GaAlN2 (Pmn2_1) by PBE -> volume 11 Å³/atom
Zn2SnGeN4 (Pc), external pressure of 5 GPa by PBE -> volume 12 Å³/atom
CsICl2 (R-3m), +3% shear strain between [0001] and [1-100] by PBEsol -> mean distance to the nearest neighbour 2.807 Å, shortest distance from Cl to its first shell of neighbours 2.540 Å, longest distance from Cl to its first shell of neighbours 2.540 Å
La2CoO4 (I4/mmm), +2% biaxial strain parallel to (001), zero out-of-plane strain by PBEsol -> mean distance to the nearest neighbour 2.138 Å, shortest distance from Co to its first shell of neighbours 1.921 Å, longest distance from Co to its first shell of neighbours 1.921 Å
SrCaHfSnO6 (F-43m) by PBEsol -> volume 13 Å³/atom
Sr2AlFeO6 (P4/mmm) by HSEsol -> theoretical band gap 0.0 eV
MgSnN2 (magnesium tin nitride) (P3m1) by r2SCAN (remark: without LO-TO splitting) -> top optical phonon 676 cm-1
Hf3NbO8 (Amm2) by r2SCAN (remark: doubtful: it includes the strain energy of another functional's geometry) -> energy of formation -3.5 eV/atom